Computed values

Compound	Space group	Theory	Remark	ΔHf [eV per atom]
Sb2S2Te	R3m	PET-OMat-S (machine-learned potential)	doubtful: it includes the strain energy of another functional's geometry	-0.17
Ca1 S2 Y1	#123	GGA-PBEsol	-	-2.18
Br1 Cl2 I1 O4 Tl4	#42	SOGGA11	doubtful: it includes the strain energy of another functional's geometry	-0.45
Li2Tl2STe3	C2	GGA-PBEsol	-	-0.46